Computed values

Within DFT-PBEsol, orthorhombic AuBiF4 (space group Cmmm) (remark: doubtful) is found to have a hole mass (harmonic mean over directions) of 2.499 m_e.

Measurements on unstrained TiO2 (anatase, I41/amd) find a hole mass of 0.8 m_e (298 K). cubic titanium dioxide (space group Fd-3m) (+2.4% equibiaxial strain in (001), other strain components zero) was studied in DFT-PBE (remark: doubtful), where its hole mass (harmonic mean over directions) equals 1.333 m_e.

Within DFT (LDA), trigonal ScGe2SbTe5 (space group P3m1) (biaxial ε∥ = +2.4%, (0001) plane) (remark: doubtful: the gap is so narrow that the bands may be inverted) is found to have a hole mass (harmonic mean over directions) of 0.081 m_e.

orthorhombic ScInAl2N4 (space group Aem2) was studied in DFT-PBE, where its hole mass (harmonic mean over directions) equals 1.241 m_e and its energy relative to the I-4 order equals 3.863 meV/atom.

A free-standing 2D crystal of gallium telluride (uniaxial ΔL/L0 = +6% along the in-plane direction orthogonal to a shortest lattice vector) was studied in DFT-r2SCAN, where its hole mass (harmonic mean over directions) equals 1.331 m_e, its energy relative to the unstrained cell equals 23.00 meV/atom and its uniaxial stress, positive in tension equals 3.372 N/m.

trigonal Zn4Ta2O9 (space group P-3c1) (biaxial ε∥ = +3%, (10-10) plane) was studied in DFT (LDA) (remark: doubtful), where its hole mass (harmonic mean over directions) equals 1.494 m_e and its energy relative to the unstrained cell equals 14.79 meV/atom.

Experimentally, unstrained SiC (α, hexagonal, P63mc) has a hole mass of 1 m_e. hexagonal silicon carbide (space group P-6m2) ([1-100] axis strained uniaxially by +2%) was studied in LAK (remark: doubtful), where its hole mass (harmonic mean over directions) equals 0.804 m_e.

tetragonal LaBiAl2O6 (space group I-42m) was studied in DFT-r2SCAN (remark: doubtful), where its hole mass (harmonic mean over directions) equals 1.254 m_e.

cubic SbNa3 was studied in SCAN, where its hole mass (harmonic mean over directions) equals 0.256 m_e.

Within DFT-PBE, Ga5AlAs6 (space group P3m1) is found to have a hole mass (harmonic mean over directions) of 0.059 m_e.

Within revTPSS, tetragonal ScGa2AlN4 (space group P-42m) is found to have a hole mass (harmonic mean over directions) of 1.614 m_e.

Within DFT-PBE, tetragonal BaCaHf2O6 (space group P4/mmm) (remark: doubtful) is found to have a hole mass (harmonic mean over directions) of 1.250 m_e.

SrSn3O4 (space group Cm) was studied in rev-vdW-DF2 (remark: doubtful), where its hole mass (harmonic mean over directions) equals 1.187 m_e.

cubic cesium tin bromide ([110] axis strained uniaxially by +2%) was studied in PBE+D3(BJ), where its hole mass (harmonic mean over directions) equals 0.053 m_e, its energy relative to the unstrained cell equals 0.820 meV/atom and its uniaxial stress, positive in tension equals 0.346 GPa.

Within PBE+D3(BJ), tetragonal SnCdO2 (space group P4mm) (using the SnZnO2 cell parameters) is found to have a hole mass (harmonic mean over directions) of 0.757 m_e.

AuGaCl4 (space group C2/m) was studied in PBE+D3(BJ) (remark: doubtful), where its hole mass (harmonic mean over directions) equals 3.354 m_e.